Calculated properties

[CCSD(T) embedded in RPA+] BN (boron nitride), Ge interstitial migration, zinc-blende, charge state +2 (remark: this method missed its lab check): migration barrier (in all three dimensions) = 4.94 eV
[HSE06] ordered Si0.5Ge0.5 (F-43m), O interstitial migration, ordered zinc-blende, charge state 0 (remark: The final single points moved r2SCAN's barrier by -0.16 eV, so it depends on the k-points, or on which electronic state a run finds): migration barrier (in all three dimensions) = 2.30 eV
[RPA+ on r2SCAN's orbitals] NaBr (sodium bromide), Na vacancy diffusion, rock-salt, charge state -1: migration barrier (one hop, over the shortest distance, 4.21 Å) = 0.61 eV
[HSE06] Ga2O3 (gallium(III) oxide) (C2/m), S interstitial migration, β-phase, charge state 0: migration barrier (along [0 1 0]) = 0.46 eV
[RPA+ on HSE06's orbitals] Y2O3 (yttria), K interstitial migration, bixbyite, charge state +1 (remark: this method missed its lab check): migration barrier (in all three dimensions) = 1.66 eV
[r2SCAN] NiSi2 (nickel disilicide) (Fm-3m), C interstitial migration, fluorite-type: migration barrier (in all three dimensions) = 0.57 eV
[r2SCAN on a learned potential's paths] Cr-Pd-Cu compound Cr2Pd6Cu (Fmmm), Pd vacancy diffusion, path: the easiest: migration barrier = 1.06 eV
[RPA+ on r2SCAN's orbitals] BAs, Cr migration by the interstitial mechanism, zinc-blende, charge 0 (remark: At the highest saddle the closed shell isn't the lowest electronic state; If the spin changes on the way, to 4 unpaired electrons, the barrier in r2SCAN could be as low as 1.86 eV; If the spin changes on the way, to 4 unpaired electrons, the barrier in HSE06 could be as low as 1.51 eV; If the spin changes on the way, to 2 unpaired electrons, the barrier in r2SCAN in the smaller cell could be as low as 2.58 eV; r2SCAN's own value at that k-point differs by 0.39 eV from that with the cell's usual sampling, so the defect's levels disperse or its state differs; this method missed its lab check): migration barrier (in all three dimensions) = 3.43 eV
[HSE06] ZnS (zinc sulphide) (F-43m), Zn-vacancy-assisted migration of Zn-site Ca, zinc-blende, charge state -2 (remark: The r2SCAN search in 216 sites also met a path whose top is at only about 1.3 eV): migration barrier (in all three dimensions) = 1.60 eV
[CCSD(T) embedded in RPA+] NaI, Na migration by the vacancy mechanism, rock-salt, charge -1: migration barrier (one hop, over the shortest distance, 4.57 Å) = 0.53 eV
[r2SCAN on a learned potential's paths] zinc-blende boron phosphide, B vacancy diffusion, ion charge: 3, path: the easiest: migration barrier = 3.66 eV
[HSE06 on a learned potential's paths] CaTa2O6 (Pnma), O migration by the vacancy mechanism, charge: -2, path: the easiest: migration barrier = 0.96 eV
[r2SCAN] GaN (gallium nitride), Mo interstitial migration, wurtzite, charge state +3, unpaired electrons: 3 (remark: If the spin changes on the way, to 1 unpaired electrons, the barrier in r2SCAN could be as low as 1.70 eV; If the spin changes on the way, to 1 unpaired electrons, the barrier in HSE06 could be as low as 1.93 eV; this method missed its lab check): migration barrier (within the (0 0 1) plane) = 1.81 eV
[CCSD(T) embedded in RPA+] SiC (silicon carbide), As interstitial migration, 4H, charge state +3 (remark: The region's orbitals weren't clearly set apart from the rest in both structures, so the two regions may not be alike; this method missed its lab check): migration barrier (within the (0 0 1) plane) = 2.07 eV
[r2SCAN] AlN (aluminum nitride) (P6_3mc), Cr interstitial migration, wurtzite, charge state +3, unpaired electrons: 3: migration barrier (within the (0 0 1) plane) = 2.41 eV, upper bound on the migration barrier (in all three dimensions) = 2.64 eV
[HSE06] HfO2 (Pca21), P migration by the interstitial mechanism, polar orthorhombic, charge -1: migration barrier (along [1 0 0]) = 0.67 eV
[r2SCAN on a learned potential's paths] Al2(CN2)3 (R-3c), Al vacancy diffusion, ion charge: 3, path: the easiest: migration barrier = 1.69 eV
[HSE06] Al2O3 (aluminum oxide), Au interstitial migration, θ-phase, charge state +1 (remark: this method missed its lab check): migration barrier (along [0 1 0]) = 0.35 eV
[RPA+ on r2SCAN's orbitals] Si3N4 (silicon nitride), Mn interstitial migration, β-phase, charge state +2, unpaired electrons: 5 (remark: In this method r2SCAN's two structures are level within 0.03 eV, so they probably aren't its own minimum and saddle, and its own barrier may be higher; this method missed its lab check): migration barrier (along [0 0 1]) = 0.00 eV
[RPA+ on r2SCAN's orbitals] LiTaO3 (lithium tantalate), N interstitial migration, rhombohedral, charge state +3 (remark: this method missed its lab check): migration barrier (within the (0 0 1) plane) = 0.90 eV
[r2SCAN on a learned potential's paths] AgCu2F6 (C2/m), Ag migration by the interstitial mechanism, path: the easiest: migration barrier = 0.18 eV
[r2SCAN] NiSi (Pnma), Cu migration by the vacancy mechanism, orthorhombic, on Ni's site, paired with a vacancy of Ni: migration barrier (along [0 1 0]) = 2.41 eV, top of the highest hop in which the guest moves = 2.41 eV, upper bound on the migration barrier (in all three dimensions) = 2.60 eV
[HSE06] YF3 (yttrium fluoride), W interstitial migration, orthorhombic, charge state +2, unpaired electrons: 2 (remark: this method missed its lab check): migration barrier (along [0 1 0]) = 1.81 eV
[HSE06 on a learned potential's paths] SrZrO3 (Pnma), O migration by the vacancy mechanism, charge: -2, path: the easiest: migration barrier = 0.55 eV